According to r²SCAN+rVV10, LiGe3SbTe5 in R3m has a mean Bader basin volume (Li) of 4.2 Å³, a mean Bader basin volume (Ge) of 20.7 Å³, a mean Bader basin volume (Sb) of 24.7 Å³ and a mean Bader basin volume (Te) of 36.5 Å³.
At the r2SCAN level, Co2TaGa in P63/mmc shows a mean Bader basin volume (Co) of 13.2 Å³, a mean Bader basin volume (Ta) of 14.2 Å³ and a mean Bader basin volume (Ga) of 13.4 Å³.
According to r2SCAN, Ti3VCo2 in P4/mmm has a mean Bader basin volume (Ti) of 10.9 Å³, a mean Bader basin volume (V) of 16.8 Å³ and a mean Bader basin volume (Co) of 17.2 Å³.
At the r²SCAN+U level, AgCoF4 in C2/m shows a mean Bader basin volume (Ag) of 18.5 Å³, a mean Bader basin volume (Co) of 7.3 Å³ and a mean Bader basin volume (F) of 13.8 Å³.
At the r2SCAN level, Ce3Pd4Si4 in Immm shows a mean Bader basin volume (Ce) of 20.6 Å³, a mean Bader basin volume (Pd) of 21.1 Å³ and a mean Bader basin volume (Si) of 17.9 Å³.
According to r2SCAN, Ti10Ga3As3 in P-62m has a mean Bader basin volume (Ti) of 12.2 Å³, a mean Bader basin volume (Ga) of 21.7 Å³ and a mean Bader basin volume (As) of 23.1 Å³.
At the r2SCAN level, Hf5Ru6In in Immm shows a mean Bader basin volume (Hf) of 12.7 Å³, a mean Bader basin volume (Ru) of 20.2 Å³ and a mean Bader basin volume (In) of 15.9 Å³.
At the r2SCAN level, AgAu3Si in Amm2 shows a mean Bader basin volume (Ag) of 17.9 Å³, a mean Bader basin volume (Au) of 21.3 Å³ and a mean Bader basin volume (Si) of 11.2 Å³.
According to r2SCAN, Pd3Sn2 in Ibam has a mean Bader basin volume (Pd) of 18.4 Å³ and a mean Bader basin volume (Sn) of 19.2 Å³.
According to r2SCAN, LaFeCo3B in P6/mmm has a mean Bader basin volume (La) of 18.9 Å³, a mean Bader basin volume (Fe) of 13.0 Å³, a mean Bader basin volume (Co) of 12.7 Å³ and a mean Bader basin volume (B) of 8.4 Å³.
At the r2SCAN level, HfPt7 in I4/mmm shows a mean Bader basin volume (Hf) of 11.0 Å³ and a mean Bader basin volume (Pt) of 16.4 Å³.
At the r2SCAN level, Y3Mg3Ir2Pt in P-62m shows a mean Bader basin volume (Y) of 15.9 Å³, a mean Bader basin volume (Mg) of 6.8 Å³, a mean Bader basin volume (Ir) of 38.1 Å³ and a mean Bader basin volume (Pt) of 41.6 Å³.
According to r²SCAN+rVV10, C4H12Br4CuN2 in C2/c has a mean Bader basin volume (N) of 10.4 Å³, a mean Bader basin volume (H) of 4.9 Å³, a mean Bader basin volume (Cu) of 14.5 Å³, a mean Bader basin volume (C) of 7.7 Å³ and a mean Bader basin volume (Br) of 39.5 Å³.
At the r2SCAN level, Zr4C2Bi in R-3m shows a mean Bader basin volume (Zr) of 16.7 Å³, a mean Bader basin volume (C) of 15.3 Å³ and a mean Bader basin volume (Bi) of 30.5 Å³.
According to r2SCAN, Ba2Au3Al4Si in P-4m2 has a mean Bader basin volume (Ba) of 25.0 Å³, a mean Bader basin volume (Au) of 33.9 Å³, a mean Bader basin volume (Al) of 11.1 Å³ and a mean Bader basin volume (Si) of 27.5 Å³.
At the r2SCAN level, Ti5Co4In in P4/mmm shows a mean Bader basin volume (Ti) of 10.7 Å³, a mean Bader basin volume (Co) of 16.9 Å³ and a mean Bader basin volume (In) of 24.2 Å³.
According to r2SCAN, Ta4Pt5Zn in P4/mmm has a mean Bader basin volume (Ta) of 13.3 Å³, a mean Bader basin volume (Pt) of 18.7 Å³ and a mean Bader basin volume (Zn) of 10.6 Å³.
According to r²SCAN+rVV10, C13H14N2O5S in P-1 has a mean Bader basin volume (C) of 9.1 Å³, a mean Bader basin volume (H) of 5.2 Å³, a mean Bader basin volume (O) of 17.3 Å³, a mean Bader basin volume (N) of 11.8 Å³ and a mean Bader basin volume (S) of 30.1 Å³.
According to r2SCAN, TiCrPt6 in P4/mmm has a mean Bader basin volume (Ti) of 8.6 Å³, a mean Bader basin volume (Cr) of 9.7 Å³ and a mean Bader basin volume (Pt) of 16.9 Å³.
At the r2SCAN level, MgMn3Pd4 in Fmmm shows a mean Bader basin volume (Mg) of 5.3 Å³, a mean Bader basin volume (Mn) of 11.9 Å³ and a mean Bader basin volume (Pd) of 19.7 Å³.
According to r²SCAN+U+rVV10, RbAg2MnCl6 in P-1 has a mean Bader basin volume (Rb) of 28.2 Å³, a mean Bader basin volume (Ag) of 17.8 Å³, a mean Bader basin volume (Mn) of 11.1 Å³ and a mean Bader basin volume (Cl) of 29.5 Å³.
According to r2SCAN, Gd6RuSi2S14 in P3 has a mean Bader basin volume (Gd) of 16.5 Å³, a mean Bader basin volume (Ru) of 14.9 Å³, a mean Bader basin volume (Si) of 5.3 Å³ and a mean Bader basin volume (S) of 25.6 Å³.
According to r2SCAN, Ni4SiB in Pnma has a mean Bader basin volume (Ni) of 10.1 Å³, a mean Bader basin volume (Si) of 10.5 Å³ and a mean Bader basin volume (B) of 7.2 Å³.
According to r2SCAN, CaNiIn2 in Cmcm has a mean Bader basin volume (Ca) of 14.4 Å³, a mean Bader basin volume (Ni) of 18.9 Å³ and a mean Bader basin volume (In) of 26.0 Å³.
At the r2SCAN level, CaHgSi in Cmcm shows a mean Bader basin volume (Ca) of 14.3 Å³, a mean Bader basin volume (Hg) of 29.8 Å³ and a mean Bader basin volume (Si) of 25.7 Å³.
At the r2SCAN level, MnFeCo2 in P4/mmm shows a mean Bader basin volume (Mn) of 10.9 Å³, a mean Bader basin volume (Fe) of 10.8 Å³ and a mean Bader basin volume (Co) of 12.3 Å³.
At the r²SCAN+rVV10 level, WMoTe2Se2 in P-6m2 shows a mean Bader basin volume (W) of 16.2 Å³, a mean Bader basin volume (Mo) of 14.4 Å³, a mean Bader basin volume (Te) of 28.5 Å³ and a mean Bader basin volume (Se) of 25.3 Å³.
At the r²SCAN+U level, Mg14FeCrO16 in Pmmm shows a mean Bader basin volume (Mg) of 4.5 Å³, a mean Bader basin volume (Fe) of 8.9 Å³, a mean Bader basin volume (Cr) of 9.3 Å³ and a mean Bader basin volume (O) of 13.9 Å³.
According to r2SCAN, CsIrWO6 in Imma has a mean Bader basin volume (Cs) of 34.7 Å³, a mean Bader basin volume (Ir) of 11.1 Å³, a mean Bader basin volume (W) of 8.6 Å³ and a mean Bader basin volume (O) of 13.2 Å³.
At the r²SCAN+rVV10 level, RbCeS2 in R-3m shows a mean Bader basin volume (Rb) of 28.2 Å³, a mean Bader basin volume (Ce) of 20.8 Å³ and a mean Bader basin volume (S) of 34.7 Å³.
According to r2SCAN, Hf2Ru5InB2 in P4/mbm has a mean Bader basin volume (Hf) of 12.6 Å³, a mean Bader basin volume (Ru) of 16.5 Å³, a mean Bader basin volume (In) of 14.9 Å³ and a mean Bader basin volume (B) of 7.7 Å³.
At the r2SCAN level, La2Au4Ga3Bi in P-4m2 shows a mean Bader basin volume (La) of 23.1 Å³, a mean Bader basin volume (Au) of 25.6 Å³, a mean Bader basin volume (Ga) of 16.5 Å³ and a mean Bader basin volume (Bi) of 26.5 Å³.